First-principles data

According to r²SCAN, orthorhombic SiGeO<sub>4</sub> (space group Pmma, No. 51) (superlattice, 2/2 stacking) has a mean distance from Ge to its 4 nearest neighbours of 1.710 Å.
At the GGA-PBE level, orthorhombic SnSiGe (space group Pmma, No. 51) (superlattice, 1/1 stacking) shows a mean distance from Ge to its 4 nearest neighbours of 2.531 Å.